Simulation summary

RPBE run on substitutional Sn on Si sites at the (131) twin boundary in C54 TiSi2, 1.37 solute atoms per nm², with a the shortest axis and c the longest (remark: not checked against measurements) finished: E_seg (best site, relative to the matching site in bulk TiSi2, negative if bound) = -0.13 eV